First-principles data

PBE+D3 predicts that a sheet of BiSbSeTe2 in C2/m (2 layers) has an E_vac − E_VBM of 4.81 eV.

PBE gives an atomically thin sheet of GeBi2Se2Te2 an E_vac − E_VBM of 5.07 eV.